DFT results

Within ωB97X-D3(BJ), the gas-phase reaction AlCl₃ + H₂O₂ → Al(OOH)Cl₂ + HCl is found to have a H-Cl distance (new bond in the second product) of 1.28 Å and a H-Cl Mayer bond order (new bond in the second product) of 0.99.
the gas-phase silyl-transfer TS leading from the reactants RhCl(PF₃)₂ and SiH₂Cl₂ to the products Rh(SiHCl₂)(PF₃)₂ and HCl (step 1 of the 2-step path with 2S+1 = 1) was studied in ωB97X-D3(BJ), where its H-Cl distance (bond that the reaction forms) equals 2.81 Å and its H-Cl Mayer bond order (bond that the reaction forms) equals 0.00.
the transition state of the gas-phase silylation ScCp2Cl + SiH4 → Sc(SiH3)Cp2 + HCl (singlet path) was studied in ωB97X-D3(BJ), where its H-Cl distance (forming bond) equals 1.33 Å and its H-Cl Mayer bond order (forming bond) equals 0.80.
the transition state of the gas-phase reaction WCl5 + cyclo[NHSiH2NHSiH2] → W(cyclo[NSiH2NHSiH2])Cl4 + HCl (doublet path; second reactant: a molecular model of a silazane ring of two Si; surface modeled: silicon nitride) was studied in ωB97X-D3(BJ), where its H-Cl distance (forming bond) equals 1.43 Å and its H-Cl Mayer bond order (forming bond) equals 0.68.
Within ωB97X-D3(BJ), the complex between the products CH₃OH and SiCl(OSiH₃)₃ of the gas-phase reaction of HCl with Si(OCH₃)(OSiH₃)₃ (singlet; second reactant: a molecular model of a methoxy group; surface modeled: silica) is found to have a H-Cl distance (bond that the reaction breaks) of 2.59 Å, a H-Cl Mayer bond order (bond that the reaction breaks) of 0.03, a Si-O distance (bond that the reaction breaks) of 3.11 Å, a Si-O Mayer bond order (bond that the reaction breaks) of 0.00, a H-O distance (bond that the reaction forms) of 0.97 Å and a H-O Mayer bond order (bond that the reaction forms) of 0.95.
Within ωB97X-D3(BJ), the transition state of the gas-phase addition Nb((CH3)3CN)(N(CH3)2)3 + HCl → Nb((CH3)3CNH)(N(CH3)2)3Cl (singlet path) is found to have a H-Cl distance (breaking bond) of 1.50 Å, a H-Cl Mayer bond order (breaking bond) of 0.64, a Nb-Cl distance (forming bond) of 3.63 Å, a Nb-Cl Mayer bond order (forming bond) of 0.17, a H-N distance (forming bond) of 1.39 Å and a H-N Mayer bond order (forming bond) of 0.27.
the reactant complex of the gas-phase protolysis TaCl5 + HN(CH3)2 → Ta(N(CH3)2)Cl4 + HCl (singlet) was studied in ωB97X-D3(BJ), where its H-Cl distance (bond that the reaction forms) equals 2.72 Å and its H-Cl Mayer bond order (bond that the reaction forms) equals 0.00.
the gas-phase reaction MoOCl4 + Si(OOH)(OSiH3)3 → MoO(OOSi(OSiH3)3)Cl3 + HCl (second reactant: a molecular model of a hydroperoxide; surface modeled: silica) was studied in ωB97X-D3(BJ), where its H-Cl distance (new bond in the second product) equals 1.28 Å and its H-Cl Mayer bond order (new bond in the second product) equals 0.99.
the reactant complex (RC) of the protolysis InCl₃(g) + N₂H₄(g) → In(NH₂NH)Cl₂(g) + HCl(g) (spin singlet) was studied in ωB97X-D3(BJ), where its H-Cl distance (bond that the reaction forms) equals 2.56 Å and its H-Cl Mayer bond order (bond that the reaction forms) equals 0.05.
the product complex for the gas-phase silylation reaction HfCl₄ + SiH₂Cl₂ → Hf(SiHCl₂)Cl₃ + HCl (spin singlet) was studied in ωB97X-D3(BJ), where its H-Cl distance (bond that the reaction forms) equals 1.30 Å and its H-Cl Mayer bond order (bond that the reaction forms) equals 0.88.
Within ωB97X-V, the protolysis transition state (WCl₆ + CH₃CH(CH₃)OH → W(CH₃CH(CH₃)O)Cl₅ + HCl, gas phase) (singlet reaction channel) is found to have a H-Cl distance (forming bond) of 1.54 Å and a H-Cl Mayer bond order (forming bond) of 0.53.
Within ωB97X-D3(BJ), the reactant complex of the gas-phase protolysis MoCl5 + (CH3)2NNH2 → Mo(CH3N(CH3)NH)Cl4 + HCl (doublet) is found to have a H-Cl distance (bond that the reaction forms) of 2.80 Å and a H-Cl Mayer bond order (bond that the reaction forms) of 0.00.
Within ωB97X-D3(BJ), the gas-phase silyl-transfer TS leading from the reactants BCl₃ and SiHCl₃ to the products BCl₂SiCl₃ and HCl (singlet reaction channel) is found to have a H-Cl distance (forming bond) of 1.50 Å and a H-Cl Mayer bond order (forming bond) of 0.48.
Within ωB97X-D3(BJ), the TS structure for the gas-phase reaction between HfCl₄ and B(OH)(OSiH₃)₂ forming Hf(OB(OSiH₃)₂)Cl₃ with loss of HCl (singlet path; second reactant: a molecular model of boron's hydroxyl; surface modeled: silica) (remark: another of the model's groups binds in the highest saddle, which may lie too low) is found to have a H-Cl distance (forming bond) of 1.43 Å and a H-Cl Mayer bond order (forming bond) of 0.68.
Within ωB97X-D3(BJ), the transition state of the gas-phase silylation CrO2Cl2 + SiH4 → CrO2(SiH3)Cl + HCl (singlet path) is found to have a H-Cl distance (forming bond) of 1.48 Å and a H-Cl Mayer bond order (forming bond) of 0.48.
the reactant complex of the gas-phase protolysis Ni(tmeda)Cl2 + N2H4 → Ni(NH2NH)(tmeda)Cl + HCl (triplet; tmeda: tetramethylethylenediamine) was studied in ωB97X-V, where its H-Cl distance (bond that the reaction forms) equals 2.42 Å and its H-Cl Mayer bond order (bond that the reaction forms) equals 0.08.
Within ωB97X-D3(BJ), the gas-phase silyl-transfer TS leading from the reactants ZrCl₄ and SiH₄ to the products Zr(SiH₃)Cl₃ and HCl (singlet reaction channel) is found to have a H-Cl distance (forming bond) of 1.38 Å and a H-Cl Mayer bond order (forming bond) of 0.68.
Within ωB97X-D3(BJ), the entrance-channel complex of the protolysis ScCl₃(g) + (CH₃)₃CNH₂(g) → Sc((CH₃)₃CNH)Cl₂(g) + HCl(g) (spin singlet) is found to have a H-Cl distance (bond that the reaction forms) of 3.07 Å and a H-Cl Mayer bond order (bond that the reaction forms) of 0.00.
the gas-phase TS for protolytic formation of AlCl₂I from AlCl₃ and HI with release of HCl (singlet reaction channel) was studied in ωB97X-D3(BJ), where its H-Cl distance (forming bond) equals 1.63 Å and its H-Cl Mayer bond order (forming bond) equals 0.36.
Within ωB97X-D3(BJ), the transition state of the gas-phase silylation IrCl(CO)3 + SiH4 → Ir(SiH3)(CO)3 + HCl (singlet path, step 2 of 2) is found to have a H-Cl distance (bond that the reaction forms) of 1.48 Å and a H-Cl Mayer bond order (bond that the reaction forms) of 0.58.
Within ωB97X-D3(BJ), the saddle point on the gas-phase reaction path from SiCl(CH₃)₃ + Si(OH)₂(OSiH₃)₂ to Si(CH₃)₃(OSi(OH)(OSiH₃)₂) + HCl (singlet path; second reactant: a molecular model of a geminal silanol; surface modeled: silica) is found to have a H-Cl distance (forming bond) of 2.19 Å and a H-Cl Mayer bond order (forming bond) of 0.09.
the reactant complex of the gas-phase silylation ScCl3 + SiH2Cl2 → Sc(SiHCl2)Cl2 + HCl (singlet) was studied in ωB97X-D3(BJ), where its H-Cl distance (bond that the reaction forms) equals 3.07 Å and its H-Cl Mayer bond order (bond that the reaction forms) equals 0.00.
Within ωB97X-D3(BJ), the reactant complex of the gas-phase protolysis CuCl + (CH3)2NNH2 → Cu(CH3N(CH3)NH) + HCl (spin singlet) is found to have a H-Cl distance (bond that the reaction forms) of 4.53 Å and a H-Cl Mayer bond order (bond that the reaction forms) of 0.00.
the transition state of the gas-phase protolysis MoO2Cl2 + HI → MoO2ClI + HCl (singlet path) was studied in ωB97X-D3(BJ), where its H-Cl distance (forming bond) equals 1.69 Å and its H-Cl Mayer bond order (forming bond) equals 0.31.